First-principles data

When ordered InAs0.5Sb0.5 in P-4m2 is calculated with PBEsol, the volume is 31 Å³/atom.